Calculated properties

AgZn2InS4 (Pmn21) was studied in r2SCAN, where its computed direct gap Eg^dir equals 1.61 eV. WO3 (P31m) was studied in HSE06, where its computed direct gap Eg^dir equals 4.29 eV. In the lab, WO3 (P21/c) shows a smallest direct gap of 3.5 eV (direct optical gap, photoelectrochemical).